First-principles data

| Formula | Space group | System | Functional | Remark | Formation energy [eV] |
|---|---|---|---|---|---|
| Ca2Ag5Zn5 | Pmmm | neutral Ca vacancy (next to 10 Ag and 8 Zn), 24-atom cell, from the pure elements | LDA | doubtful: it includes the strain energy of another functional's geometry | 3.11 |
| Zr2S3 | C2/m | neutral missing zirconium atom (VZr) (site 1 of 3), S-rich case, periodic cell with 30 atoms | r²SCAN | - | -1.76 |
| Ag3TiF7 | R3m | neutral argon at an interstitial site (Ar_{i}), 33-site supercell, all Δμ = 0 relative to the elemental phases | r²SCAN | - | 1.28 |
| FeCoNi4S8 | I-4m2 | neutral S vacancy (next to 1 Co and 3 Ni), 28-atom cell, from the pure elements | HSE | doubtful: it includes the strain energy of another functional's geometry | 1.67 |
| In6ReO12 | R-3 | neutral missing oxygen atom (VO) (3-fold site), 38-site supercell, all Δμ = 0 relative to the elemental phases | MACE-MPA-0 (machine-learned potential) | - | 3.75 |
| Ga5AlP2Sb4 | P1 | neutral missing gallium atom (VGa) (site 2 of 3), 24-site supercell, all Δμ = 0 relative to the elemental phases | SCAN | doubtful: it includes the strain energy of another functional's geometry | 2.70 |
| Nb2VSi2 | P4/mbm | neutral missing silicon atom (Va_{Si}), 30-site supercell, all Δμ = 0 relative to the elemental phases | MS-B86bl | doubtful: it includes the strain energy of another functional's geometry | 2.52 |
| BaScIrO6 | P312 | neutral missing oxygen atom (VO), 27-site supercell, all Δμ = 0 relative to the elemental phases | GGA-PBEsol | doubtful | 1.23 |
| β-Si3N4 | - | neutral silicon self-interstitial (Si_{i}), N-rich case, periodic cell with 28 atoms | GGA-PBEsol | - | 8.87 |
| MnCr2GeSe6 | R3 | neutral missing selenium atom (VSe) (site 2 of 2), 30-site supercell, all Δμ = 0 relative to the elemental phases | r²SCAN | - | 1.58 |
| Nb8Pd | I4/mmm | neutral missing niobium atom (VNb) (8-fold site), Pd-rich case, periodic cell with 27 atoms | r²SCAN+rVV10 | - | 2.90 |
| HfTa4VC4 | P2/m | neutral C interstitial, 30-atom cell, from the pure elements | HSE | doubtful: it includes the strain energy of another functional's geometry | 0.46 |